Computed values

According to PBEsol, NbSiC2 [R3m] has a density of states within about 0.4 eV of the Fermi level of 0.398 states/eV per atom.

According to r²SCAN, the neutral gallium vacancy in theta-CuGa₂ (24-atom simulation cell) has a density of states within about 0.4 eV of the Fermi level of 0.295 states/eV per atom.

At the GFN1-xTB (tight binding) level, MoZrS4 [P-6m2] (remark: doubtful: it relaxed to a cell whose proportions differ from the given one's by over 8%) shows a density of states within about 0.4 eV of the Fermi level of 0.232 states/eV per atom.

According to r²SCAN, beta-tin silicon [I4₁/amd] has a density of states within about 0.4 eV of the Fermi level of 0.328 states/eV per atom.

According to LDA, a neutral N vacancy in rock-salt HfN [Fm-3m] (32-atom cell) has a density of states within about 0.4 eV of the Fermi level of 0.317 states/eV per atom.

At the PBE level, Ba₂SrCa₁₅ [C2/m] shows a density of states within about 0.4 eV of the Fermi level of 1.273 states/eV per atom and an energy of mixing from SrCa5 and BaCa5 in the C2/m structure of 0.095 meV/atom.

At the LDA level, GaAlNP [Pmm2] shows a density of states within about 0.4 eV of the Fermi level of 0.052 states/eV per atom.

According to LAK, the neutral hafnium vacancy (site 1 of 2) in ordered Hf₀.₈Zr₀.₂N [R-3m] (30-atom simulation cell) has a density of states within about 0.4 eV of the Fermi level of 0.243 states/eV per atom.